First-principles data

We ran r²SCAN on YScAs in I4/mmm and found that its imaginary part of the interband dielectric function at 3 eV is 9.9 and its imaginary part of the interband dielectric function at 5 eV is 8.7.